Computed values

Calculations on ordered InP$_{0.25}$As$_{0.25}$Sb$_{0.5}$ (Amm2, #38) with SCAN0 yield a calculated E$_g$ of 0.9 eV.

Calculations on Pb substituting for As ($\mathrm{Pb_{As}}$) in La$_2$AsTe (R$\bar{3}$m, #166) (dopant: Pb, 14.3%) with r2SCAN yield a DOS within ~0.4 eV of E$_F$ of 0.403 states/eV per atom.

Calculations on Pt substituting for Si ($\mathrm{Pt_{Si}}$) in Cr3Si-type Mo$_3$Si (substitution level 1/8) with PBEsol yield a lattice constant a of 4.875 angstrom, an average distance from the dopant site to its 12 nearest neighbors of 2.758 angstrom and a per-atom volume change ΔV/V$_0$ of 0.831 %.

With PBEsol, we obtain for Ag$_2$Au$_8$Cr (001) (P$\bar{1}$, #2) (t$_{film}$ = 15.1 Å) (remark: not the ground state) an average distance from each atom to its closest neighbor of 2.787 angstrom, a film thickness t from the outermost nuclear positions of 14.03 angstrom and a shortest nearest-neighbor distance of 2.727 angstrom.